{"compound": "NiCu2SrF8", "space_group": "P2/m, No. 10", "method": "SOGGA", "remark": "not the ground state; doubtful: it includes the strain energy of another functional's geometry", "formation energy [eV per atom]": -2.01}
{"compound": "K3SeO4F", "space_group": "I4/mcm, No. 140", "method": "WC", "remark": "doubtful: it includes the strain energy of another functional's geometry", "formation energy [eV per atom]": -1.72}
{"compound": "alpha-PbO2-type tin dioxide", "space_group": "Pbcn, No. 60", "method": "DFT-PBEsol", "formation energy [eV per atom]": -1.75, "observed": "SnO2 (tetragonal, P42/mnm): formation enthalpy = -580.7 kJ/mol (298 K)"}
{"compound": "Hf2CSb", "space_group": "P63/mmc, No. 194", "method": "DFT-HSE06", "formation energy [eV per atom]": -0.85}
{"compound": "CrRaS2", "space_group": "P4/nmm, No. 129", "system": "FM state", "method": "SCAN", "remark": "doubtful: it includes the strain energy of another functional's geometry", "formation energy [eV per atom]": -1.64}
{"compound": "HgCd5Se3Te3", "space_group": "P3m1, No. 156", "method": "DFT-r2SCAN", "remark": "doubtful: it includes the strain energy of another functional's geometry", "formation energy [eV per atom]": -0.55}
{"compound": "BaScSiF", "space_group": "P4/nmm", "method": "PET-MAD-S 1.6 (machine-learned potential)", "formation energy [eV per atom]": -1.95}
{"compound": "C10H8Cl2AgI2N2", "space_group": "P-1", "method": "rVV10", "formation energy [eV per atom]": -0.12}
{"compound": "CuZnCa2O4", "space_group": "Cmmm, No. 65", "method": "DFT-r2SCAN", "formation energy [eV per atom]": -2.15}
{"compound": "Zn4CdLi3Pd4Ba4", "space_group": "R3m, No. 160", "method": "PET-OMat-S (machine-learned potential)", "formation energy [eV per atom]": -0.41}
{"compound": "Sc3CoAg2", "space_group": "Cmmm", "method": "PET-OMat-S (machine-learned potential)", "formation energy [eV per atom]": -0.29}
{"compound": "Pd3Ti2", "space_group": "Cmcm, No. 63", "method": "DFT-HSE06", "formation energy [eV per atom]": -0.73}
{"compound": "Au8Ni", "space_group": "I4/mmm, No. 139", "method": "MACE-MPA-0 (machine-learned potential)", "formation energy [eV per atom]": 0.04}
{"compound": "W4HfSi3C8", "space_group": "P3m1, No. 156", "method": "MS-B86bl", "formation energy [eV per atom]": 0.37}
{"compound": "MoNbHf4N6", "space_group": "Amm2, No. 38", "method": "DFT-HSE06", "formation energy [eV per atom]": -1.42}
{"compound": "fluorite-type silica", "space_group": "Fm-3m, No. 225", "method": "DFT (LDA)", "remark": "doubtful: it includes the strain energy of another functional's geometry", "formation energy [eV per atom]": -2.06, "observed": "SiO2 (alpha quartz, P3121): formation enthalpy = -910.94 kJ/mol"}